Simulation summary

We ran DFT-PBEsol on AgTeF6 (Fm-3m) (remark: without LO-TO splitting) and found that its highest zone-center phonon is 457 cm-1.

We ran DFT (LDA) on VP (vanadium monophosphide) (I41md) (remark: without LO-TO splitting) and found that its highest zone-center phonon is 418 cm-1.

When Al3BP3Sb (P3m1) (at 4 GPa) is calculated with PET-OMat-S (machine-learned potential) (remark: without LO-TO splitting), the highest zone-center phonon is 563 cm-1.

When HfN4RuZr2 (P-6m2) is calculated with DFT-PBEsol (remark: without LO-TO splitting), the highest zone-center phonon is 648 cm-1.

When C2NbTa2 (R-3m) is calculated with DFT-r2SCAN (remark: without LO-TO splitting), the highest zone-center phonon is 631 cm-1.

We ran DFT-r2SCAN on In4AlN3Sb2 (Imm2) (remark: without LO-TO splitting) and found that its highest zone-center phonon is 626 cm-1.

We ran MACE-MPA-0 (machine-learned potential) on Cd5Mg2S7 (R3m) (remark: without LO-TO splitting) and found that its highest zone-center phonon is 345 cm-1.

We ran DFT (LDA) on Ge2In2STe4 (P-3m1) (remark: without LO-TO splitting) and found that its highest zone-center phonon is 194 cm-1.